Computed values

CsTaP2O8 [R-3, No. 148]
functional: r²SCAN
computed band gap: 4.3 eV